DFT results

| Crystal | Space group | Method | Remark | Result |
|---|---|---|---|---|
| Sr2OBr2 | Ibam | G0W0 from r2SCAN (with r2SCAN's spin-orbit coupling added) | - | calculated min. direct gap (G0W0, incl. SOC) 5.53 eV; calculated energy difference between the lowest direct and fundamental quasiparticle gaps (G₀W₀ including spin–orbit coupling) 0.03 eV |
| Ce2Ta3Nb3S12 | P-62m | r²SCAN | the magnetic order is undecided | maximum local moment m_max 0.99 μ_B; net magnetization 0.00 T |